[DFT (r2SCAN)] hexagonal Nb5Si3 (pentaniobium trisilicide) in P63/mcm, Sb substituting for Nb (8-fold site), substituted fraction x = 1/20: substitution energy = 3.78 eV
[DFT (PBEsol)] hexagonal CaLaPt4Sn2 in P-6m2, In substituting for Sn, substituted fraction x = 1/8: substitution energy = 0.22 eV
[BEEF-vdW] cubic PtCu3 in Pm-3m, Pb substituting for Pt, substituted fraction x = 1/8 (remark: doubtful: it includes the strain energy of another functional's geometry): substitution energy = 1.27 eV
[r²SCAN+SOC] TaNbMo2 in P4/mmm, W substituting for Ta, 1 in 8: substitution energy = 0.25 eV
[DFT (r2SCAN)] cubic pyrochlore calcium pyrotantalate, Pd substituting for Ca, substituted fraction x = 1/8: substitution energy = 7.27 eV
[rVV10] Bi2Te3-type indium(III) telluride, Cu substituting for In, substituted fraction x = 1/14: substitution energy = 1.15 eV
[SevenNet-l3i5+D3(BJ) (machine-learned potential)] monoclinic In3Ga3S2Te4 in Cm, Zn substituting for Ga (site 2 of 3), substituted fraction x = 1/9: substitution energy = 0.17 eV
[DFT (r2SCAN)] Zr6FeBi2 in P31m, Sb substituting for Bi, 1 in 6 (remark: doubtful: a reported test of magnetic order or of stability may not show what is said of it): substitution energy = -0.95 eV
[DFT (PBEsol)] NaMnO4 in P21/c, Cr substituting for Mn, 1 in 4: substitution energy = -0.06 eV
[PBEsol+D3(BJ)] triclinic Sn4Si4CGe7 in P1, Sb substituting for Si (site 4 of 4), substituted fraction x = 1/8 (remark: doubtful: it includes the strain energy of another functional's geometry): substitution energy = 0.78 eV
[optPBE-vdW] cubic Pt7In in Fm-3m, Ag substituting for In, substituted fraction x = 1/4 (remark: doubtful): substitution energy = 1.08 eV
[DFT (PBEsol)] tetragonal Cu2CdGeTe4 in I-42m, Ni substituting for Cd, substituted fraction x = 1/4: substitution energy = 0.78 eV
[hybrid DFT (HSE06)] trigonal MgLaCuP2 in P3m1, Sb substituting for Mg, substituted fraction x = 1/6 (remark: doubtful: it includes the strain energy of another functional's geometry): substitution energy = 3.36 eV
[hybrid DFT (HSE06)] orthorhombic vanadium pentoxide in Pmmn, P substituting for O (1-fold site), substituted fraction x = 1/20 (remark: doubtful: it includes the strain energy of another functional's geometry): substitution energy = 0.41 eV
[WC] Au6In in P4/mmm, Ga substituting for In, 1 in 4 (remark: doubtful: it includes the strain energy of another functional's geometry): substitution energy = 0.09 eV
[SevenNet-l3i5 (machine-learned potential)] rhombohedral ordered Mg0.4Zn0.6S0.2Se0.8 in R3m, Ag substituting for Mg (site 2 of 2), substituted fraction x = 1/8: substitution energy = 2.79 eV
[MS-PBEl] tetragonal Ba2Nb5O9 in P4/mmm, Lu substituting for Ba, substituted fraction x = 1/4 (remark: doubtful: it includes the strain energy of another functional's geometry): substitution energy = 2.33 eV
[DFT (r2SCAN)] hexagonal Hf3Zr2Ge3 in P63/mcm, As substituting for Ge, substituted fraction x = 1/12: substitution energy = -0.50 eV
[r²SCAN+rVV10] cubic CdO (cadmium oxide) in Fm-3m, Ge substituting for Cd, substituted fraction x = 1/16: substitution energy = 0.45 eV
[PET-OMAD-S (machine-learned potential)] orthorhombic Ru3PtAl4 in Pmmm, Ga substituting for Al (next to 6 Al, 2 Pt and 6 Ru), substituted fraction x = 1/16: substitution energy = 0.70 eV
[PET-OMAD-S (machine-learned potential)] tetragonal CaAu4Al8Si in P4mm, Pt substituting for Au (site 4 of 4), substituted fraction x = 1/8: substitution energy = -1.01 eV
[PET-OMat-S (machine-learned potential)] tetragonal HfRh6Sn in P4/mmm, Pb substituting for Sn, substituted fraction x = 1/4: substitution energy = 1.32 eV
[DFT (LDA)] trigonal Bi5SbS4Te5 in P3m1, Br substituting for S (site 1 of 4), substituted fraction x = 1/12 (remark: doubtful: it includes the strain energy of another functional's geometry): substitution energy = -0.19 eV
[r²SCAN+SOC] Ta2Si in I4/mcm, Cd substituting for Si, 1 in 8: substitution energy = 3.77 eV